At the r2SCAN+rVV10 level, triclinic NbS₂Br₂ (space group P1̄) (at 300 K) shows a Λ_median of heat-carrying phonons of 45 nm, a median vg of heat-carrying phonons of 2.4 km s⁻¹ and a median τph (heat carriers) of 16 ps.

According to r2SCAN+U, BaNiAtO6 (space group C2) (at 600 K) has a Λ_median of heat-carrying phonons of 11 nm, a median vg of heat-carrying phonons of 2.3 km s⁻¹ and a median τph (heat carriers) of 4.9 ps.

According to r2SCAN+U, trigonal CrGaCu₂O₄ (space group P3̄m1) (at 300 K) has a Λ_median of heat-carrying phonons of 170 nm, a median vg of heat-carrying phonons of 3.6 km s⁻¹ and a median τph (heat carriers) of 42 ps.

According to r2SCAN+U, Ba3MnHf2O9 (space group P-3m1) (at 300 K) has a Λ_median of heat-carrying phonons of 63 nm, a median vg of heat-carrying phonons of 3.0 km s⁻¹ and a median τph (heat carriers) of 19 ps.

According to r2SCAN, KLuS2 (space group R-3m) (at 300 K) has a Λ_median of heat-carrying phonons of 28 nm, a median vg of heat-carrying phonons of 2.2 km s⁻¹ and a median τph (heat carriers) of 12 ps.

At the r2SCAN+U level, tetragonal FeCuYBaO₅ (space group P4mm) (at 300 K) shows a Λ_median of heat-carrying phonons of 17 nm, a median vg of heat-carrying phonons of 2.9 km s⁻¹ and a median τph (heat carriers) of 7.1 ps.

According to r2SCAN+rVV10, hexagonal In₂SrAs₂ (space group P6₃/mmc) (at 600 K) has a Λ_median of heat-carrying phonons of 18 nm, a median vg of heat-carrying phonons of 2.0 km s⁻¹ and a median τph (heat carriers) of 10 ps.

At the r2SCAN level, kesterite ZnAg₂GeS₄ (at 300 K) shows a Λ_median of heat-carrying phonons of 7.5 nm, a median vg of heat-carrying phonons of 1.5 km s⁻¹ and a median τph (heat carriers) of 5.5 ps.

According to r2SCAN, Gd3ScO6 (space group R-3) (at 600 K) has a Λ_median of heat-carrying phonons of 56 nm, a median vg of heat-carrying phonons of 2.9 km s⁻¹ and a median τph (heat carriers) of 17 ps.

At the r2SCAN level, gamma-sodium metaaluminate (at 300 K) shows a Λ_median of heat-carrying phonons of 34 nm, a median vg of heat-carrying phonons of 3.7 km s⁻¹ and a median τph (heat carriers) of 6.5 ps.

At the r2SCAN level, orthorhombic USm₂S₅ (space group Pnma) (at 600 K) shows a Λ_median of heat-carrying phonons of 19 nm, a median vg of heat-carrying phonons of 2.3 km s⁻¹ and a median τph (heat carriers) of 7.0 ps.

At the r2SCAN level, tetragonal Y₂Ba₃F₁₂ (space group P4/mbm) (at 300 K) shows a Λ_median of heat-carrying phonons of 4.5 nm, a median vg of heat-carrying phonons of 1.8 km s⁻¹ and a median τph (heat carriers) of 2.5 ps.

At the r2SCAN level, Ca3SeO6 (space group R-3) (at 300 K) shows a Λ_median of heat-carrying phonons of 52 nm, a median vg of heat-carrying phonons of 3.5 km s⁻¹ and a median τph (heat carriers) of 13 ps.

According to r2SCAN, orthorhombic gallium tantalate (space group Cmmm) (at 300 K) has a Λ_median of heat-carrying phonons of 25 nm, a median vg of heat-carrying phonons of 3.7 km s⁻¹ and a median τph (heat carriers) of 6.1 ps.

According to r2SCAN+U, monoclinic nickel(II) tungstate (space group C2/m) (at 300 K) has a Λ_median of heat-carrying phonons of 66 nm, a median vg of heat-carrying phonons of 2.6 km s⁻¹ and a median τph (heat carriers) of 16 ps.

At the r2SCAN level, monoclinic IrInO₄ (space group P2/c) (at 600 K) shows a Λ_median of heat-carrying phonons of 23 nm, a median vg of heat-carrying phonons of 2.8 km s⁻¹ and a median τph (heat carriers) of 7.3 ps.

According to r2SCAN+U, cubic ScFeBa₂O₆ (space group Fm3̄m) (at 600 K) has a Λ_median of heat-carrying phonons of 24 nm, a median vg of heat-carrying phonons of 3.4 km s⁻¹ and a median τph (heat carriers) of 5.7 ps.

According to r2SCAN, cubic C12A7 electride (space group I4̄3d) (at 600 K) has a Λ_median of heat-carrying phonons of 37 nm, a median vg of heat-carrying phonons of 4.3 km s⁻¹ and a median τph (heat carriers) of 5.5 ps.

At the r2SCAN+rVV10 level, orthorhombic HfGeS₄ (space group Cmc2₁) (at 600 K) shows a Λ_median of heat-carrying phonons of 26 nm, a median vg of heat-carrying phonons of 2.3 km s⁻¹ and a median τph (heat carriers) of 11 ps.

According to r2SCAN, layered hexagonal MoMgN₂ (at 300 K) has a Λ_median of heat-carrying phonons of 84 nm, a median vg of heat-carrying phonons of 5.0 km s⁻¹ and a median τph (heat carriers) of 17 ps.

At the r2SCAN level, delta-Ho₂Si₂O₇ (space group Pnma) (at 300 K) shows a Λ_median of heat-carrying phonons of 72 nm, a median vg of heat-carrying phonons of 2.9 km s⁻¹ and a median τph (heat carriers) of 20 ps.

At the r2SCAN level, YB12 (space group Fm-3m) (at 600 K) shows a Λ_median of heat-carrying phonons of 13 nm, a median vg of heat-carrying phonons of 6.1 km s⁻¹ and a median τph (heat carriers) of 1.9 ps.

According to r2SCAN, LaZnPO (space group P4/nmm) (at 300 K) has a Λ_median of heat-carrying phonons of 30 nm, a median vg of heat-carrying phonons of 2.4 km s⁻¹ and a median τph (heat carriers) of 13 ps.

According to r2SCAN+U, CoSc2TiO6 (space group R3) (at 300 K) has a Λ_median of heat-carrying phonons of 50 nm, a median vg of heat-carrying phonons of 4.0 km s⁻¹ and a median τph (heat carriers) of 10 ps.